Computed values

Compound	Symmetry	System	lab value	Method	E_vac − E_CBM [eV]
ferroelectric orthorhombic ZrO2(100) slab	-	5.3 Å slab	ZrO2 (phase not stated): electron affinity 2.4 eV	vdW-DF-cx	3.4
SnGe2SeTe2(11-20) slab	#156	6.2 Å slab	-	HSE06 hybrid DFT	4.1